Simulation summary

the tin rhenium sulfide SnReS4 (Cm) was studied in rVV10, where its bulk modulus equals 41 GPa.